bare Ru(0001), reaction C8H17S* + H2O → OctSH + OH* at a full inhibitor layer of 1-octanethiol (bound by OctSH → C8H17S* + ½ H2; 5.7 per nm²), 1.57 nm² cell by r²SCAN+rVV10 (remark: this method missed its lab check on layers' densities and losses) -> reaction barrier from the adsorbed state 1.96 eV, energy of the transition state with respect to the separated reactants 1.64 eV, adsorbed-product state energy with respect to the isolated reactants 1.61 eV, overall reaction energy, separated reactants to separated products 2.78 eV, reaction energy between isolated reactants and isolated products, surface annealed 2.42 eV, desorption energy of the gaseous by-product 1.17 eV
clean (100) surface of copper, reaction Ru(EtCp)2 → C14H17Ru* + H* (by C-H scission; Ru(EtCp)2 = bis(ethylcyclopentadienyl)ruthenium) at a full inhibitor layer of aniline (bound by aniline → C6H6N* + ½ H2; 3.9 per nm²), less one molecule per cell,, 1.01 nm² slab cell, gas phase at 10 Pa by transition-state theory on optB88-vdW//r²SCAN+rVV10 (remark: not checked against measurements; the inhibitors move aside, over an unknown barrier; with estimated vibrations) -> lg(k_rev/s⁻¹), T = 250 °C 6.6, log10 of the fraction of impinging molecules that react at 250 °C -6.9
clean (110) surface of tungsten, reaction [C6H5N]H* + Hf(NMe2)4 → [C6H5N]Hf(NMe2)3* + HNMe2 (Hf(NMe2)4 = tetrakis(dimethylamido)hafnium) at a full inhibitor layer of aniline (bound by aniline → C6H6N* + ½ H2; 2.7 per nm²), 1.48 nm² slab cell, gas phase at 10 Pa by transition-state theory on r²SCAN+rVV10 (remark: not checked against measurements; with estimated vibrations) -> log₁₀ of the net reaction rate per surface site (s⁻¹) at 150 °C, side reactions ignored -5.2, log₁₀ of the net reaction rate per surface site (s⁻¹) at 250 °C, side reactions ignored -5.5, log₁₀ of the net reaction rate per surface site (s⁻¹) at 350 °C, side reactions ignored -5.7
amorphous HfO2 with 6.7 OH per nm², HfCl4 adsorbed on a full inhibitor layer of p-toluidine (bound by toluidine + OH* → C7H8N* + H2O; 4.2 per nm²), 1.19 nm² cell, gas at 10 Pa by transition-state theory on ωB97M-V//r²SCAN+rVV10 (remark: not checked against measurements; one patch of a glass that a learned potential made; with estimated vibrations) -> log10(θ) at adsorption-desorption equilibrium for the intact molecule, 250 °C, reactions ignored -9.1
amorphous Al2O3 with 7.2 OH per nm², reaction O-H* + WOCl4 → O-WOCl3* + HCl at a full inhibitor layer of (dimethylamino)trimethylsilane (bound by SiMe3(NMe2) + H* → SiC3H9* + C2H7N; 2.7 per nm²), less one molecule per cell,, 1.11 nm² cell, gas at 10 Pa by transition-state theory on ωB97M-V//r²SCAN+rVV10 (remark: not checked against measurements; one patch of a glass that a learned potential made; the slab has a lower form; with estimated vibrations) -> activation energy of the reaction from the adsorbed state, from the local Arrhenius slope at 400 °C 0.62 eV, base-10 logarithm of the unimolecular rate constant from the adsorbed state in s⁻¹ at 400 °C 8.6, lg(k_rev/s⁻¹), T = 400 °C 6.4, log10(k_des/s⁻¹) of the gaseous product at 400 °C 13.1, log10 of the fraction of impinging molecules that react at 400 °C 0.0
bare TiN(100), (ethylcyclopentadienyl)(pyrrolyl)ruthenium adsorbed on a full inhibitor layer of aniline (bound by aniline → C6H6N* + ½ H2; 4.5 per nm²), 1.78 nm² cell, gas at 10 Pa by transition-state theory on rev-vdW-DF2//r²SCAN+rVV10 (remark: not checked against measurements; its electronic state is in doubt; with estimated vibrations) -> log10(θ) at adsorption-desorption equilibrium for the intact molecule, 250 °C, reactions ignored -9.8
amorphous SiO2 with 4.1 OH/nm², reaction C8H18O3P* + H2O → OctPO3H2 + OH* at a full inhibitor layer of octylphosphonic acid (bound by OctPO3H2 + OH* → PC8H18O3* + H2O; 4.1 per nm²), 1.45 nm² slab cell, gas phase at 10 Pa by transition-state theory on rev-vdW-DF2//r²SCAN+rVV10 (remark: r2SCAN+rVV10 missed its lab check on layers' densities and losses; a higher saddle may lie on the way; no saddle was found; one patch of a glass that a learned potential made; the reference surface relaxed to a lower form; the slab has a lower form) -> log10 of the fraction of impinging molecules that react at 250 °C -3.0